Computed values

At the r²SCAN level, MgNiAl4 [Pmma] shows a 400–700 nm absorption cross section per volume of a sphere in water in the small-particle limit of 8.4 μm²/μm³ and a 700–1350 nm absorption cross section per volume of a sphere in water in the small-particle limit of 3.2 μm²/μm³.
At the r²SCAN level, Ba2Ga2Al3 [C2/m] shows a 400–700 nm absorption cross section per volume of a sphere in water in the small-particle limit of 13 μm²/μm³ and a 700–1350 nm absorption cross section per volume of a sphere in water in the small-particle limit of 5.0 μm²/μm³.
At the r²SCAN level, BaNi3Sb2 [C2/m] shows a 400–700 nm absorption cross section per volume of a sphere in water in the small-particle limit of 22 μm²/μm³ and a 700–1350 nm absorption cross section per volume of a sphere in water in the small-particle limit of 9.0 μm²/μm³.
At the r2SCAN+rVV10 level, ordered YTe0.75S0.25 [R-3m] shows a 400–700 nm absorption cross section per volume of a sphere in water in the small-particle limit of 31 μm²/μm³ and a 700–1350 nm absorption cross section per volume of a sphere in water in the small-particle limit of 8.8 μm²/μm³.